Computed values

## wurtzite AlN (space group P63mc), Al on N's site, net spin 3 μB at charge +1 and 2 μB at charge 0
HSE06 results
mass-weighted displacement ΔQ between the charge states (+1/0): 1.95 amu^½ Å
largest displacement of an atom between the charge states (+1/0): 0.25 Å